BaPbZr2O6 (Pmm2) (-1% biaxial strain in the (001) plane) was studied in GGA-PBEsol, where its strain energy per atom equals 2.687 meV/atom and its direction-averaged in-plane stress σ_ip (positive for tension) equals -2.716 GPa. Within r²SCAN, LaAgO2 (R-3m) (+2% uniaxial strain along [0001]) is found to have a strain energy per atom of 3.436 meV/atom and a longitudinal stress in uniaxial tension (+) or compression (−) of 2.956 GPa. CsCdI2Br (Pmmm) (+2.4% uniaxial strain along [010]) was studied in PET-MAD-S 1.6 (machine-learned potential), where its strain energy per atom equals 2.550 meV/atom and its longitudinal stress in uniaxial tension (+) or compression (−) equals 0.843 GPa. rutile TiO2 (-0.8% uniaxial strain along [001]) was studied in GGA-PBE, where its strain energy per atom equals 0.767 meV/atom and its longitudinal stress in uniaxial tension (+) or compression (−) equals -3.055 GPa. L10 CuNi (+3% uniaxial strain along [100]) was studied in GGA-PBE, where its strain energy per atom equals 4.777 meV/atom and its longitudinal stress in uniaxial tension (+) or compression (−) equals 3.754 GPa. ordered Ge1.5Si1.5N4 (Cc) (+4.5% shear strain between [010] and [001]) was studied in GGA-PBEsol, where its strain energy per atom equals 7.049 meV/atom and its shear component of the stress tensor equals 4.368 GPa. Within GGA-PBE, a sheet of ZrPtS2Se2 (+1.6% biaxial strain in its plane) is found to have a strain energy per atom of 4.528 meV/atom and an average in-plane stress (tensile positive) of 1.201 N/m. Na6SbBi (P-6m2) (-0.5% uniaxial strain along [1-100]) was studied in r²SCAN, where its strain energy per atom equals 0.095 meV/atom and its longitudinal stress in uniaxial tension (+) or compression (−) equals -0.202 GPa. ordered Si0.5Ge0.5 (Imm2) (+2% biaxial strain in the (001) plane, other dimensions held) was studied in GGA-PBE, where its strain energy per atom equals 10.02 meV/atom and its direction-averaged in-plane stress σ_ip (positive for tension) equals 3.491 GPa. Within LDA, ordered PbSnS1.5Se0.5 (R3m) (+5.4% shear strain between [0001] and [1-100]) is found to have a strain energy per atom of 10.76 meV/atom and a shear component of the stress tensor of 2.399 GPa. Within rev-vdW-DF2, GeH2 (P4_32_12) (+1.12% shear strain between [100] and [001]) is found to have a strain energy per atom of 0.053 meV/atom and a shear component of the stress tensor of 0.099 GPa. Within MACE-MPA-0 (machine-learned potential), Ti6BSi2 (P-62m) (-0.8% biaxial strain in the (0001) plane) is found to have a strain energy per atom of 1.558 meV/atom and a direction-averaged in-plane stress σ_ip (positive for tension) of -2.142 GPa.